## amorphous HfO2 with 6.7 F per nm², surface Hf atom (bonded to 5 O and F, and to C of the adsorbate; 3.3 Å below the adsorbate-free surface's top heavy atom) beside intact adsorbed AlMe3, coverage 0.84 per nm²
PBEsol ΔSCF on r2SCAN+rVV10 geometries results
remark: its lab check passed, but had no case like this; one small patch, and a learned potential made the glass; the surface is metastable, as it has a lower form; less sure for a transition metal in a compound
Hf 4f7/2 relative binding energy (substrate line set to zero): 0.70 eV